DFT results

- trigonal MgPbSnS3 (space group P3m1), neutral magnesium vacancy (VMg), 24-atom supercell, elemental reference states: DFT-r2SCAN E_form 2.50 eV
- SrNiO3 (space group Pm-3m), neutral Sr vacancy, 40-atom cell, from the pure elements: DFT-r2SCAN (remark: doubtful: the cells may be in different spin or electronic states, so their differences needn't come from the stated change) E_form 10.04 eV
- monoclinic MnPt3Ni8 (space group P2/m), neutral nickel antisite on the platinum site (NiPt) (next to 12 Ni), 24-atom supercell, elemental reference states: MACE-MPA-0 (machine-learned potential) E_form 0.44 eV
- monoclinic TaNbMoAl9 (space group Cm), neutral aluminum vacancy (VAl) (next to 8 Al, 2 Nb and 2 Ta), 36-atom supercell, elemental reference states: DFT-PBEsol E_form 1.54 eV
- cubic NiAlSn (space group F-43m), neutral tin antisite on the nickel site (SnNi), 24-atom supercell, elemental reference states: DFT-r2SCAN E_form 2.93 eV
- monoclinic ordered SrS0.25Se0.75 (space group P2/c), neutral strontium vacancy (VSr) (next to 1 S and 5 Se), 32-atom supercell, elemental reference states: BEEF-vdW (remark: doubtful: it includes the strain energy of another functional's geometry) E_form 6.73 eV
- rhombohedral Sn3Ge2SiN8 (space group R3m), neutral nitrogen vacancy (VN) (site 3 of 4), 56-atom supercell, elemental reference states: MACE-MPA-0 (machine-learned potential) E_form 1.88 eV
- CaRuPtSi2 (space group I-4m2), neutral Ca interstitial, 25-atom cell, from the pure elements: DFT-HSE06 (remark: doubtful: it includes the strain energy of another functional's geometry) E_form 5.32 eV